Within r2SCAN+rVV10, C8H12N2O8Zn (P21/c) is found to have an n-type DOS effective mass of 15 m_0, an effective density of states in the conduction band at room temperature of 1.4e+21 cm^-3, an energy separation to the next conduction band of 0.00 eV, a hole effective mass of 15 m_0, a valence band DOS mass of 15 m_0 and an effective valence band density of states (300 K) of 1.4e+21 cm^-3.
Nb₃SCl₇ (P3m1) was studied in r2SCAN+rVV10, where its n-type DOS effective mass equals 5.8 m_0, its effective density of states in the conduction band at room temperature equals 3.5e+20 cm^-3, its energy separation to the next conduction band equals 0.68 eV, its hole effective mass equals 8.0 m_0, its valence band DOS mass equals 11 m_0 and its effective valence band density of states (300 K) equals 8.7e+20 cm^-3.
Within DFT (r2SCAN), BaH₂P₂O₆·2H₂O (C222₁) is found to have an n-type DOS effective mass of 0.99 m_0, an effective density of states in the conduction band at room temperature of 2.5e+19 cm^-3, an energy separation to the next conduction band of 0.23 eV, a hole effective mass of 2.9 m_0, a valence band DOS mass of 11 m_0 and an effective valence band density of states (300 K) of 9.4e+20 cm^-3.
Within DFT (r2SCAN), K2Sr2TeO6 (C2/m) is found to have an n-type DOS effective mass of 0.52 m_0, an effective density of states in the conduction band at room temperature of 9.3e+18 cm^-3, an energy separation to the next conduction band of 2.96 eV, a hole effective mass of 5.8 m_0, a valence band DOS mass of 6.1 m_0 and an effective valence band density of states (300 K) of 3.8e+20 cm^-3.